formula & space group & system & method & result \\
\hline
trigonal ZnHg2S2Se & P3m1, #156 & (11-20) slab, 8.3-Å-thick slab & Stillinger-Weber (force field) & surface energy 0.69 J/m² \\
rhombohedral GaLiSe2 & R3m, #160 & Ga_Li⁰ defect, 28-atom simulation cell, with respect to the elemental phases & DFT-PBE & formation energy 1.48 eV \\